Q: What does MACE-MPA-0 (machine-learned potential) give for Ti2GeSi [P4/mmm, No. 123]?
A: The volume is 15.0 Å³/atom.

Task: estimate the rev-vdW-DF2 result for HfMoTe4 [Pmn2_1, No. 31].
Answer: volume 27.6 Å³/atom